{"formula": "Ru(0001), with a quarter layer of O in hcp hollows (2×2)", "case": "surface Ru atom (bonded to 9 Ru, and to I of the adsorbate; 1.2 Å below the adsorbate-free surface's top heavy atom; one of 2 alike) beside intact adsorbed HfI4, coverage 0.99 per nm²", "xc": "r2SCAN ΔSCF on r2SCAN+rVV10 geometries", "remark": "its lab check passed, but had no case like this; partly dissociated, with a bond stretched by over 18%; a bond of the surface opens", "Fermi-referenced Ru 3d5/2 XPS binding energy calibrated to a single measured peak [eV]": 279.56, "E_B(Ru 3d5/2) − E_B(substrate Ru 3d5/2) [eV]": -0.43, "initial-state contribution to the Ru 3d5/2 core-level shift relative to the substrate peak [eV]": -0.39, "final-state component of the Ru 3d5/2 CLS (referenced to the substrate line) [eV]": -0.04}